compound	symmetry	system	method	remark	result
NiCuZnAl	P4mm, no. 99	-	DFT (LDA)	-	average DOS within approximately ±0.4 eV of the Fermi level 0.343 states/eV per atom
LiNbFeSn	F-43m, no. 216	-	r²SCAN+rVV10	-	calculated minimum direct band gap 1.450 eV
HfMn4As2	P42/mnm, no. 136	(100) slab, thickness t = 3.5 Å	SevenNet-l3i5 (machine-learned potential)	-	surface formation energy 1.4 J/m²
CoPt	P-3m1, no. 164	(10-10) slab, thickness t = 6.9 Å	DFT-r2SCAN	doubtful: the cells may differ in a second way, such as a distortion that only some of them made, so their differences needn't come from the stated change	average DOS within approximately ±0.2 eV of the Fermi level 0.858 states/eV per atom; DOS spin polarization near EF -56.18 %; largest on-site spin moment 2.152 μB